{"formula": "p(2×1)-O/Mo(110) (0.5 ML, threefold hollow)", "case": "surface Mo atom (bonded to H, O and 10 Mo; 1.1 Å below the adsorbate-free surface's top heavy atom) beside the adsorbed product of the step N2H4 → NHNH2* + H* (N2H4 dissociates at a bond to H), 0.89 nm⁻² coverage", "xc": "r2SCAN+rVV10", "remark": "the product may have lower forms", "Mo–H bond length [Å]": 1.83, "Mo–O bond length [Å]": 2.05, "minimum Mo–Mo bond length [Å]": 2.66, "Mo-Mo bond length (max) [Å]": 3.19}